Calculated properties

Calculations on chain-C6(ad) → CCCCC(ad) + C(ad) on molybdenum (110) (chain-C6: a chain of bare carbon atoms) with RPBE//rev-vdW-DF2 yield an E_a from the adsorbed reactant of 1.50 eV.
With rev-vdW-DF2, we obtain for the reaction Ru(EtCp)* → Ru* + (EtCp)* on Ru(0001) (remark: this method missed its lab check; DFT didn't follow the whole path) an E_a from the adsorbed reactant of 0.96 eV.